* Ca3Ag (Pnma, No. 62): DFT (r2SCAN) field gradient Vzz (Ag) 4.23 ×10²¹ V/m², field gradient's asymmetry (Ag) 0.57
* Rb2ZnGeS4 (Fddd, No. 70): r²SCAN+rVV10 field gradient Vzz (Rb) -2.91 ×10²¹ V/m², field gradient's asymmetry (Rb) 0.84, quadrupole coupling size (Rb) 9.39 MHz, highest NQR line (Rb) 5.22 MHz, field gradient Vzz (Zn) -1.40 ×10²¹ V/m², field gradient's asymmetry (Zn) 0.25
* Ca2NiZn3Ga4 (P-4m2): DFT (r2SCAN) field gradient Vzz (Ca) 0.68 ×10²¹ V/m², field gradient's asymmetry (Ca) 0.75, quadrupole coupling size (Ca) 0.674 MHz, highest NQR line (Ca) 0.136 MHz
* NiS (P6_3/m, No. 176): DFT (r2SCAN) field gradient Vzz (Ni) 5.33 ×10²¹ V/m², field gradient's asymmetry (Ni) 0.37, quadrupole coupling size (Ni) 20.9 MHz, highest NQR line (Ni) 10.7 MHz, field gradient Vzz (S) 2.74 ×10²¹ V/m², field gradient's asymmetry (S) 0.92
* SrHgPb (P6_3mc, No. 186): DFT (r2SCAN) field gradient Vzz (Sr) 0.91 ×10²¹ V/m², field gradient's asymmetry (Sr) 0.00, quadrupole coupling size (Sr) 6.73 MHz, highest NQR line (Sr) 1.12 MHz, field gradient Vzz (Pb) 2.53 ×10²¹ V/m², field gradient's asymmetry (Pb) 0.00
* NaAgRhCl6 (P-31c): DFT (r2SCAN) field gradient Vzz (Rh) -2.18 ×10²¹ V/m², field gradient's asymmetry (Rh) 0.00, field gradient Vzz (Cl) 21.0 ×10²¹ V/m², field gradient's asymmetry (Cl) 0.36, quadrupole coupling size (Cl) 41.4 MHz, highest NQR line (Cl) 21.1 MHz
* CaMnF4 (C2/c, No. 15): r²SCAN+U field gradient Vzz (Ca) 0.81 ×10²¹ V/m², field gradient's asymmetry (Ca) 0.85, quadrupole coupling size (Ca) 0.799 MHz, highest NQR line (Ca) 0.158 MHz, field gradient Vzz (Mn) -2.97 ×10²¹ V/m², field gradient's asymmetry (Mn) 0.62
* KCdPdCl6 (C2, No. 5): r²SCAN+rVV10 field gradient Vzz (K) -1.00 ×10²¹ V/m², field gradient's asymmetry (K) 0.29, quadrupole coupling size (K) 1.46 MHz, highest NQR line (K) 0.738 MHz, field gradient Vzz (Cd) 4.40 ×10²¹ V/m², field gradient's asymmetry (Cd) 0.71
* Mg5MnRh6 (Cmmm): DFT (r2SCAN) field gradient Vzz (Mn) -0.39 ×10²¹ V/m², field gradient's asymmetry (Mn) 0.06, quadrupole coupling size (Mn) 3.08 MHz, highest NQR line (Mn) 0.923 MHz
* V4CrPt5 (P4/mmm, No. 123): DFT (r2SCAN) field gradient Vzz (Cr) -1.38 ×10²¹ V/m², field gradient's asymmetry (Cr) 0.00, quadrupole coupling size (Cr) 5.00 MHz, highest NQR line (Cr) 2.50 MHz
* Tl3AsSeS3 (P63): r²SCAN+rVV10 field gradient Vzz (Tl) -14.6 ×10²¹ V/m², field gradient's asymmetry (Tl) 0.56, field gradient Vzz (As) 0.047 ×10²¹ V/m², field gradient's asymmetry (As) 0.00, quadrupole coupling size (As) 0.354 MHz, highest NQR line (As) 0.177 MHz
* LaY2Co (Cmcm, No. 63): DFT (r2SCAN) field gradient Vzz (Co) -5.56 ×10²¹ V/m², field gradient's asymmetry (Co) 0.63, quadrupole coupling size (Co) 56.4 MHz, highest NQR line (Co) 11.6 MHz
* LaY4S6 (Cmcm, No. 63): DFT (r2SCAN) field gradient Vzz (La) 14.2 ×10²¹ V/m², field gradient's asymmetry (La) 0.75, quadrupole coupling size (La) 70.8 MHz, highest NQR line (La) 14.3 MHz
* Y2Rh12As7 (P-3): DFT (r2SCAN) field gradient Vzz (Y) 0.14 ×10²¹ V/m², field gradient's asymmetry (Y) 0.00
* TlBaTaS4 (P21/m): r²SCAN+rVV10 field gradient Vzz (Ta) -9.52 ×10²¹ V/m², field gradient's asymmetry (Ta) 0.47, quadrupole coupling size (Ta) 730 MHz, highest NQR line (Ta) 153 MHz
* BaRh2Al3 (Cmcm): DFT (r2SCAN) field gradient Vzz (Ba) -13.7 ×10²¹ V/m², field gradient's asymmetry (Ba) 0.83, quadrupole coupling size (Ba) 78.4 MHz, highest NQR line (Ba) 43.5 MHz, field gradient Vzz (Rh) -11.7 ×10²¹ V/m², field gradient's asymmetry (Rh) 0.22